Calculated properties

r2SCAN predicts that Y3Pt7Ge2 in Cmmm, #65 has a real relative permittivity (n² − k²) at 633 nm of -0.43 and an imaginary part of the relative permittivity at 633 nm of 20.

r2SCAN gives ZrFe in Pm-3m, #221 a real relative permittivity (n² − k²) at 633 nm of 2.7 and an imaginary part of the relative permittivity at 633 nm of 25.

r2SCAN predicts that Ti4Ru7Ge6 in Im-3m, #229 has a real relative permittivity (n² − k²) at 633 nm of 5.7 and an imaginary part of the relative permittivity at 633 nm of 31.

r2SCAN+rVV10 gives Y2PdTe in R3m a real relative permittivity (n² − k²) at 633 nm of -0.18 and an imaginary part of the relative permittivity at 633 nm of 7.2.

r2SCAN gives Sr4Pd2In3 in C2/m, #12 a real relative permittivity (n² − k²) at 633 nm of -9.5 and an imaginary part of the relative permittivity at 633 nm of 11.

r2SCAN predicts that Ac2Al3Si in Pmm2 has a real relative permittivity (n² − k²) at 633 nm of 1.1 and an imaginary part of the relative permittivity at 633 nm of 19.

r2SCAN predicts that ordered Zr0.5Ti0.5Sb0.5P0.5 in P-3m1, #164 has a real relative permittivity (n² − k²) at 633 nm of 5.3 and an imaginary part of the relative permittivity at 633 nm of 17.

r2SCAN predicts that Sc5Pt6Sn in Immm has a real relative permittivity (n² − k²) at 633 nm of -6.8 and an imaginary part of the relative permittivity at 633 nm of 10.